Simulation summary

compound & symmetry & theory & average distance from the Ge site to its 6 nearest neighbors [Å] \\
\hline
Mg2GeO4 & C2/m & DFT (r2SCAN) & 1.938 \\
Ti$_{4}$Ge$_{2}$SnPb & P2/m & DFT (r2SCAN) & 2.543 \\
ordered GeS$_{0.8}$Se$_{1.2}$ & C2/m & r²SCAN+D3(BJ) & 2.493 \\
GeTeS$_{4}$ & P2/m & r²SCAN+D3(BJ) & 2.442 \\
MgZnGeO$_{4}$ & Cm & DFT (r2SCAN) & 1.932 \\
Ge$_{6}$STe$_{5}$ & C2/m & DFT (PBEsol) & 2.904 \\
germanium dioxide (GeO$_{2}$) & C2/m & DFT (r2SCAN) & 1.898 \\
GeSSe & Pm & r²SCAN+rVV10 & 2.482 \\
Sr2SnGeO6 & C2/m & DFT (r2SCAN) & 1.905 \\